formula & space group & system & theory & remark & electron affinity [eV] & observed \\
\hline
ScIn3Te4 & I-42m & (100) surface, 4.1 Å film & GGA-PBEsol & - & 4.30 & - \\
GaSb & - & (110) film, about 9 Å thick & HSE06@PBE & - & 3.86 & - \\
GeS2Se2Sn & P2/m, monoclinic & isolated sheet, 3-layer slab & PBE+D3(BJ) & - & 5.53 & - \\
GaN & - & (10-10) film, about 14 Å thick, with B for the outermost Ga & r²SCAN & - & 3.83 & - \\
GaInSb2 & P3m1 & (11-20) surface, 6.6 Å film & GGA-PBE & - & 4.40 & - \\
ordered Sn0.25Si0.75 & R3m, rhombohedral & (11-20) slab, H-passivated thin film, t = 12.2 Å & GGA-PBE & - & 3.63 & - \\
MoSeTe & P-3m1, trigonal & isolated sheet, thickness 1 layer & DFT-LDA & doubtful & 3.75 & - \\
B2CSe & R3m, rhombohedral & isolated sheet, 2-layer slab & LAK & - & 3.13 & - \\
SSeZr & Cm, monoclinic & isolated sheet, thickness 1 layer & r²SCANh & doubtful & 5.05 & - \\
BaAg2SnS4 & I222 & (010) surface, 7.1 Å film & DFT-LDA & - & 4.35 & - \\
GeSiO4 & Cmmm & (010) surface, 15.3 Å film & r²SCAN+D3(BJ) & - & 4.89 & - \\
As2Ga5PSb2 & Imm2, orthorhombic & (100) slab, 8.3 Å thick film & BLYP & - & 3.48 & - \\
GeSSb2Te3 & - & isolated sheet & GGA-PBEsol & doubtful & 4.73 & - \\
PtSSe & C2/m & sheet, 3 layers & DFT-LDA & - & 5.12 & - \\
B-tantalum pentoxide & - & (001) slab, 5.4 Å thick film & DFT-LDA & - & 5.22 & Ta2O5 (phase not stated): electron affinity 3.3 eV \\
Bi2Sb4Se2Te7 & Cm, monoclinic & isolated sheet, 2-layer slab & PBE+D3(BJ) & doubtful & 4.55 & - \\